* SrO, (10-11) film, about 15 Å thick, with S for the outermost O: GGA-PBEsol ionisation energy 6.43 eV